Calculated properties

Compound, Space group, Case, Method, Remark, Result
Ca₄Pt₂Pd, -, "(0001) thin film, ca. 8 Å thick, in the ordered crystal's own setting, outermost Ca sites occupied by Mg", DFT (PBEsol), -, mean nearest-neighbor separation 2.794 Å; thickness excluding van der Waals radii 5.276 Å; first-neighbor distance from a substitutional site to the film's host atoms 2.638 Å
Zr₂TiS₃Se₃, Cm, "isolated sheet, 1-layer slab", DFT-LDA, doubtful: it includes the strain energy of another functional's geometry, heat of formation -1.41 eV per atom
LaYFe2CGe2, Cm, "(010) surface, 8.0 Å film", HSEsol, doubtful: it includes the strain energy of another functional's geometry, surface energy σ 1.34 J m-2
VAu3, P63/mmc, "(0001) surface, 6.9 Å film", DFT (PBEsol), not the ground state, electron work function 4.80 eV
Fe4Al3B2, P4/mmm, "Si substituting for Al (next to 2 Al, 4 B and 8 Fe), 1 in 12", r²SCAN+rVV10, -, D(E) averaged from about 0.4 eV below to about 0.4 eV above EF 0.340 states/eV per atom
Mn2FePdNi2, P4mm, -, DFT (r2SCAN), -, cell parameter a 2.791 Å; c lattice constant 9.902 Å; ρ 8.387 g/cm^3; mean nearest-neighbor separation 2.538 Å; minimum atomic pair distance r_min 2.498 Å
Ti2Mn3Si, P63/mmc, "(10-10) surface, 12.2 Å film", DFT (PBEsol), -, surface energy σ 3.06 J m-2
Sc₂HfP₂, P4/mbm, "(101) slab, 12.7 Å slab", optB88-vdW, doubtful: it includes the strain energy of another functional's geometry, surface energy σ 1.98 J m-2